DFT results

RuPdGe (P4/nmm), -1.5% biaxial strain in the (001) plane | GGA-PBE | density of electronic states g(E) within roughly 0.2 eV on either side of the Fermi level 1.244 states/eV per atom | degree of spin polarisation around EF -0.14 % | max. atomic spin moment ms 0.283 μ_B | strain energy 2.232 meV per atom | ⟨σ∥⟩ (tension positive) -0.940 GPa
NbW (Pm-3m) | r2SCAN meta-GGA | density of electronic states g(E) within roughly 0.2 eV on either side of the Fermi level 0.557 states/eV per atom